DFT results

Formula, Symmetry, Method, Remark, Energy of mixing from Zr2VSe6 and Hf2VSe6 in the R-3 structure [meV/atom]
HfZrVSe6, R3, DFT (LDA), doubtful: it includes the strain energy of another functional's geometry, 0.048